First-principles data

Task: estimate the HSE06 on r2SCAN geometries result for an In atom (bonded to 5 O; 3.75 Å from the defect) at an O vacancy (charge 0; the missing O was bonded to 2 In and 1 Ga; nearest metals Zn at 1.5 Å, Ga at 1.8 Å, In at 2.2 Å, In at 2.4 Å and In at 3.7 Å) in amorphous In-Ga-Zn-O (In:Ga:Zn = 1:2:1) (remark: such values missed their lab check, which had only other elements; a learned potential made the glass).
Answer: nuclear quadrupole interaction constant C_Q(¹¹⁵In) -189 MHz

Q: What does RPBE give for a Si-centred dangling bond with O₂Si back-bonds near the interface of SiO2 grown on Si(111) (1.4 Å into the amorphous SiO2 from interface 1, total charge 0, reaction: Si• + HCl → Si-Cl + H) (remark: one path at one site in one model; the released atom ends up bonded, not free; not checked against measurements)?
A: The formation energy of the final state from the neutral dangling bond and gas-phase HCl is -0.14 eV.